crystal; space group; theory; result
cubic TiAu2Zn; Fm-3m, No. 225; r2SCAN meta-GGA; "3d-projected electron count per Ti site in the occupied bands 3.1; mean energy of the filled titanium 3d states measured from the Fermi level -2.08 eV; 5d-projected electron count per Au site in the occupied bands 9.6; mean energy of the filled gold 5d states measured from the Fermi level -5.21 eV; 3d-projected electron count per Zn site in the occupied bands 10; mean energy of the filled zinc 3d states measured from the Fermi level -7.67 eV"
monoclinic C12H12MnN10O2; P21/c, No. 14; r²SCAN+rVV10; "3d-projected electron count per Mn site in the occupied bands 5.2; band center ε_3d − E_VBM of occupied Mn states -1.97 eV; 2p-projected electron count per C site in the occupied bands 2.5; band center ε_2p − E_VBM of occupied C states -6.24 eV; 2p-projected electron count per O site in the occupied bands 5.1; band center ε_2p − E_VBM of occupied O states -5.62 eV"
rhombohedral Sc8Sb3PTe4; R-3m, No. 166; r2SCAN meta-GGA; "3d-projected electron count per Sc site in the occupied bands 1.9; mean energy of the filled scandium 3d states measured from the Fermi level -2.73 eV; 5s-projected electron count per Sb site in the occupied bands 1.6; mean energy of the filled antimony 5s states measured from the Fermi level -10.00 eV; 5p-projected electron count per Sb site in the occupied bands 4.0; mean energy of the filled antimony 5p states measured from the Fermi level -3.08 eV"
tetragonal Ag2PdGeSe4; I-4, No. 82; r²SCAN+rVV10; "4d-projected electron count per Ag site in the occupied bands 9.8; mean energy of the filled silver 4d states measured from the Fermi level -4.02 eV; 4d-projected electron count per Pd site in the occupied bands 9.1; mean energy of the filled palladium 4d states measured from the Fermi level -2.56 eV; 4s-projected electron count per Ge site in the occupied bands 1.4; mean energy of the filled germanium 4s states measured from the Fermi level -9.84 eV"
monoclinic Mn13Cr3O32; C2/m, No. 12; r²SCAN+U; "3d-projected electron count per Mn site in the occupied bands 4.8; band center ε_3d − E_VBM of occupied Mn states -4.16 eV; 3d-projected electron count per Cr site in the occupied bands 3.9; band center ε_3d − E_VBM of occupied Cr states -2.96 eV; 2p-projected electron count per O site in the occupied bands 4.8; band center ε_2p − E_VBM of occupied O states -3.14 eV"
orthorhombic AcVO3; Imma, No. 74; r²SCAN+U; "6d-projected electron count per Ac site in the occupied bands 1.1; band center ε_6d − E_VBM of occupied Ac states -4.73 eV; 5f-projected electron count per Ac site in the occupied bands 0.4; band center ε_5f − E_VBM of occupied Ac states -4.21 eV; 3d-projected electron count per V site in the occupied bands 3.1; band center ε_3d − E_VBM of occupied V states -2.64 eV"
orthorhombic Hf4Fe3Ni; Pmmm, No. 47; r2SCAN meta-GGA; "5d-projected electron count per Hf site in the occupied bands 3.1; mean energy of the filled hafnium 5d states measured from the Fermi level -2.41 eV; 3d-projected electron count per Fe site in the occupied bands 6.9; mean energy of the filled iron 3d states measured from the Fermi level -1.57 eV; 3d-projected electron count per Ni site in the occupied bands 8.8; mean energy of the filled nickel 3d states measured from the Fermi level -2.58 eV"
monoclinic Cs6AuBr3F2; C2/m, No. 12; r²SCAN+rVV10; "2p-projected electron count per F site in the occupied bands 5.9; band center ε_2p − E_VBM of occupied F states -2.34 eV"
tetragonal Sr2NiPt3Si4; P-4m2, No. 115; r2SCAN meta-GGA; "3d-projected electron count per Ni site in the occupied bands 8.9; mean energy of the filled nickel 3d states measured from the Fermi level -1.95 eV; 5d-projected electron count per Pt site in the occupied bands 9.0; mean energy of the filled platinum 5d states measured from the Fermi level -4.25 eV; 3p-projected electron count per Si site in the occupied bands 3.0; mean energy of the filled silicon 3p states measured from the Fermi level -3.64 eV"
monoclinic CsNaTiS3; C2/c, No. 15; r²SCAN+rVV10; "5p-projected electron count per Cs site in the occupied bands 6.0; band center ε_5p − E_VBM of occupied Cs states -7.46 eV; 3d-projected electron count per Ti site in the occupied bands 2.6; 3p-projected electron count per S site in the occupied bands 4.9; band center ε_3p − E_VBM of occupied S states -1.72 eV"
tetragonal SrLaCuO4; I4mm, No. 107; r2SCAN meta-GGA; "5d-projected electron count per La site in the occupied bands 1.2; band center ε_5d − E_VBM of occupied La states -2.83 eV; 4f-projected electron count per La site in the occupied bands 0.2; band center ε_4f − E_VBM of occupied La states -2.03 eV; 3d-projected electron count per Cu site in the occupied bands 8.9; band center ε_3d − E_VBM of occupied Cu states -3.68 eV"
rhombohedral LaTi2Zn9; R-3m, No. 166; r2SCAN meta-GGA; "3d-projected electron count per Zn site in the occupied bands 10; mean energy of the filled zinc 3d states measured from the Fermi level -7.60 eV"
Sc2TiSnN; P4/mmm; r2SCAN meta-GGA; "5p-projected electron count per Sn site in the occupied bands 3.3; mean energy of the filled tin 5p states measured from the Fermi level -3.07 eV; 2p-projected electron count per N site in the occupied bands 4.2; mean energy of the filled nitrogen 2p states measured from the Fermi level -4.84 eV"
Sr2AuGa2; C2/m; r2SCAN meta-GGA; "5d-projected electron count per Au site in the occupied bands 9.7; mean energy of the filled gold 5d states measured from the Fermi level -4.75 eV; 4s-projected electron count per Ga site in the occupied bands 1.5; mean energy of the filled gallium 4s states measured from the Fermi level -6.03 eV; 4p-projected electron count per Ga site in the occupied bands 2.8; mean energy of the filled gallium 4p states measured from the Fermi level -1.78 eV"
orthorhombic CaBi2NbO8; Cmmm, No. 65; r2SCAN meta-GGA; "2p-projected electron count per O site in the occupied bands 5.0; mean energy of the filled oxygen 2p states measured from the Fermi level -3.45 eV"
C14 Laves phase KAu2; P63/mmc, No. 194; r2SCAN meta-GGA; "3p-projected electron count per K site in the occupied bands 6.0; mean energy of the filled potassium 3p states measured from the Fermi level -14.88 eV; 5d-projected electron count per Au site in the occupied bands 9.8; mean energy of the filled gold 5d states measured from the Fermi level -4.25 eV"